Q: What does r²SCAN give for the (100) surface of Hf2Be2In (P4/mbm)?
A: The WF is 3.62 eV.

Task: estimate the r²SCAN result for monoclinic GaZnCuSe$_{3}$(010) (Cm).
Answer: surface formation energy 0.39 J/m2

Q: What does HSEsol give for monoclinic Ta$_{3}$LuO$_{9}$ (P2$_{1}$/m)?
A: The ΔH$_{f}$ is -3.21 eV/atom.

Task: estimate the r²SCAN result for trigonal Fe$_{5}$Ge (P$\bar{3}$m1).
Answer: ΔH$_{f}$ -0.05 eV/atom

Q: What does r²SCAN give for Cu3AlSe4 (I-42m)?
A: The density is 5.28 g/cm3, the formation energy ΔE$_{cp}$ relative to the most competing phases is 3 meV/atom, the cohesive energy E$_{c}$ is 3.65 eV/atom and the electronic DOS g(E$_{F}$) is 0.76 per eV per atom.

Q: What does r²SCAN give for tetragonal Nb$_{3}$Ge(110) (P4$_{2}$/n)?
A: The surface formation energy is 1.89 J/m2.

Task: estimate the HSE result for orthorhombic Zn$_{2}$MgTe$_{3}$ (Imm2).
Answer: calculated minimum direct energy gap 2.56 eV

Task: estimate the HSE result for double perovskite SnMgLa$_{2}$O$_{6}$.
Answer: calculated minimum direct energy gap 6.07 eV, density 6.63 g/cm3 and formation energy ΔE$_{cp}$ relative to the most competing phases 1 meV/atom

Q: What does BEEF-vdW, on RPBE's structures give for tetragonal InAuTe$_{2}$(001) (I$\bar{4}$2m) (remark: relaxed again to a c axis 10% longer than its try's)?
A: The BEEF-vdW hydrogen adsorption energy E$_{ads}$ is 1.39 eV.

Task: estimate the HSEsol result for tetragonal In$_{16}$CdGe$_{7}$Te$_{32}$ (I$\bar{4}$).
Answer: calculated bandgap energy 0.97 eV

Q: What does r²SCAN give for trigonal Hf$_{2}$YN$_{3}$ (P$\bar{3}$m1)?
A: The B$_{0}$ is 240 GPa.

Task: estimate the r²SCAN result for rhombohedral Ag$_{4}$Mg$_{3}$ (R$\bar{3}$).
Answer: ΔH$_{f}$ -0.17 eV/atom

Q: What does HSE06+D3 give for trigonal SnSb$_{4}$Se$_{7}$ (P$\bar{3}$m1)?
A: The calculated minimum direct energy gap is 0.06 eV, the calculated E$_{g}$^SOC is 0.08 eV, the density is 6.28 g/cm3 and the formation energy ΔE$_{cp}$ relative to the most competing phases is 26 meV/atom.

Q: What does r²SCAN (on a learned potential's structures, which DFT didn't relax again where its forces were small, with any size correction from that potential's own relaxations) give for La3Al5O12 (Ia-3d) (ion: O, by: vacancy, directions: 3)?
A: The E$_{m}$ (O vacancy, 3D) is 1.51 eV.

Task: estimate the r²SCAN result for hexagonal GaV$_{3}$C$_{2}$(10$\bar{1}$1) (P6$_{3}$/mmc).
Answer: surface formation energy 2.23 J/m2

Task: estimate the r²SCAN+rVV10 result for orthorhombic LiSH(101) (Pcca).
Answer: ionisation energy 5.52 eV

Task: estimate the r²SCAN result for chalcopyrite ZnSiSb$_{2}$.
Answer: density 5.10 g/cm3, formation energy ΔE$_{cp}$ relative to the most competing phases 45 meV/atom and cohesive energy E$_{c}$ 2.84 eV/atom

Q: What does r²SCAN+U give for monoclinic ZnVO$_{5}$P (C2/c)?
A: The density is 4.11 g/cm3 and the formation energy ΔE$_{cp}$ relative to the most competing phases is 24 meV/atom.

Task: estimate the r²SCAN result for base-centered orthorhombic (BCO) NiTi(010) (remark: on (010), N next to Ti, H to Ni and Ti).
Answer: activation barrier E$_{a}$ for NH$_{3}$(ads) dissociation calculated with the r2SCAN functional 0.79 eV, NH$_{3}$ dissociated-state energy with the fragments next to each other (r2SCAN meta-GGA) -2.36 eV and r²SCAN transition state energy for dissociative chemisorption of NH$_{3}$ -0.401 eV

Task: estimate the r²SCAN result for cubic Co$_{7}$Zr$_{4}$Ge$_{6}$(111) (Im$\bar{3}$m) (remark: on the Co side of (111), next to Co and Zr).
Answer: H$_{2}$ dissociated-state energy with the fragments next to each other (r2SCAN meta-GGA) -0.66 eV

Task: estimate the r²SCAN+rVV10 result for perovskite ZnKF$_{3}$(110).
Answer: surface formation energy 0.79 J/m2

Task: estimate the r²SCAN+rVV10 result for tetragonal CaSrSb(001) (I4/mmm).
Answer: CO adsorption energy with the functional used in this calculation -0.68 eV

Q: What does r²SCAN give for PbZrS3 (Pnma)?
A: The net spin moment is 0.00 μB/atom.

Q: What does r²SCAN give for orthorhombic Al$_{2}$PtGd (Cmcm)?
A: The average volume per atom is 19.4 Å³/atom.

Task: estimate the r²SCAN result for triclinic RuSn$_{3}$Zn$_{4}$P$_{16}$O$_{48}$ (P1).
Answer: average volume per atom 13.0 Å³/atom

Q: What does r²SCAN give for cubic Fe$_{3}$Si(331) (Fm$\bar{3}$m)?
A: The WF is 4.34 eV.

Q: What does r²SCAN give for monoclinic Al$_{18}$Co$_{8}$Mn$_{9}$Ge (C2/m)?
A: The modulus of rigidity (G) is 76 GPa and the elastic modulus (E) is 185 GPa.

Q: What does the study of adsorption in HSE06 (starting from r²SCAN's structures) give for monoclinic Ni$_{2}$Te$_{3}$O$_{8}$(110) (C2/c)?
A: The E$_{ads}$ of CO (HSE06) is -0.33 eV.

Task: estimate the r²SCAN+rVV10 result for monoclinic VSn$_{7}$Hg$_{8}$Ag$_{16}$Se$_{8}$S$_{24}$ (Cm).
Answer: B$_{0}$ 50 GPa

Task: estimate the r²SCAN result for ZnY$_{2}$Se$_{4}$ spinel.
Answer: modulus of rigidity (G) 26 GPa and elastic modulus (E) 68 GPa

Task: estimate the HSE result for monoclinic Zn$_{2}$K$_{2}$O$_{3}$ (P2$_{1}$/c).
Answer: average volume per atom 15.0 Å³/atom

Task: estimate the r²SCAN result for monoclinic PrLu$_{31}$O$_{64}$ (Cm) (remark: 4f moments left out).
Answer: net spin moment 0.00 μB/atom